Within r2SCAN, LuSc(BO3)2 in R-3 is found to have an incompressibility of 168 GPa.
TaMo2B2 in P4/mbm was studied in r2SCAN, where its modulus of rigidity (G) equals 186 GPa and its Young's modulus (Y) equals 461 GPa.
The (10-10) surface of Zr5Al3N in P63/mcm was studied in PBEsol, where its work function equals 4.53 eV.
Within r2SCAN, for its lowest face, niobium diarsenide (NbAs2) in C2/m is found to have a surface energy γ of 1.06 J/m² and a work function of 5.11 eV.
Au10In3 in P6_3/m was studied in r2SCAN, where its ΔHf equals -0.13 eV per atom.
The (0 0 1) surface of C11b tungsten silicide was studied in r2SCAN+rVV10, where its surface energy per unit area equals 2.97 J/m².
Within r2SCAN, PbAl2S4 in Cccm is found to have a net spin moment of 0.00 μB/atom.
The (3 1 0) surface of Mg4Hg in I4/m was studied in r2SCAN, where its surface energy per unit area equals 0.74 J/m².
The (0 1 0) surface of Cu2ZnSiTeS3 in Cm was studied in r2SCAN, where its adsorption energy of intact H2 (r²SCAN) equals -0.09 eV.
Within r2SCAN, the (0 1 0) surface of La2In3Sn3 in Pmmm is found to have a surface energy per unit area of 0.76 J/m².
The (10-11) surface of Ti8In4CN3 in P-3m1 was studied in r2SCAN, where its surface energy per unit area equals 1.73 J/m².
K4BaI6 in R-3c was studied in HSE06, where its computed energy gap equals 4.65 eV.
Experimentally, WO3 (P21/c) has a density of 7.16 g/cm³ and a cohesive energy of 2439.8 kJ/mol, or 6.3217 eV per atom (atomisation enthalpy at 298 K). Within r2SCAN, α-tungstic oxide in P4/nmm is found to have a density of 6.90 g/cm^3, a signed distance to the hull of all other phases (positive above) of 10 meV atom⁻¹ and a cohesive energy of 6.43 eV per atom.
Cu2BeGeSe4 in I-4 was studied in HSE06, where its computed Eg^dir equals 1.49 eV.
Within HSE06, Ca2Al2O5 in Ima2 is found to have a computed energy gap of 5.30 eV.
Within HSE06, AlGeTe3 in P-31m is found to have a ΔHf of -0.33 eV per atom.
The (0 0 1) surface of orthorhombic gadolinium scandium oxide was studied in r2SCAN, where its surface energy per unit area equals 1.46 J/m².
Ga2SnTe in I-42d was studied in r2SCAN, where its net spin moment equals 0.00 μB/atom.
Within r2SCAN, Mn5GeSi2 in Amm2 is found to have a modulus of rigidity (G) of 81 GPa and a Young's modulus (Y) of 204 GPa.
LiNbO3-type ZnSnO3 in R3c (temperature: 300, carriers: electrons, doping: 19) was studied in r2SCAN, where its AMSET electron mobility along the second-best axis at room temperature equals 192 cm²/(V s), its fraction of electron scattering due to polar phonons in the pure crystal at room temperature equals 95 %, its polar optical phonon scattering rate of electrons in the pure crystal at room temperature equals 36.9 per ps, its μe (n = 10¹⁹ cm⁻³, 300 K, AMSET) equals 183 cm²/(V s), its n-type electrical conductivity from AMSET at a carrier density of 10¹⁹ cm⁻³ and T = 300 K equals 293 S/cm and its (S²σ)_max along the best-performing axis (n-type, T = 300 K, AMSET) equals 3.2 μW/(cm K²).
Ba15ZnO4F24 in Cm was studied in r2SCAN, where its volume per atom equals 21.0 A^3/atom.
Within HSE06, Be32OSe31 in P-43m is found to have a computed energy gap of 3.42 eV.
Within r2SCAN, the (212) surface of Zn8GeSi7Sb16 in I-4 (remark: may be polar) is found to have a surface energy per unit area of 0.67 J/m².
NbZnAl2 in P4/mmm was studied in r2SCAN, where its ΔHf equals -0.34 eV per atom.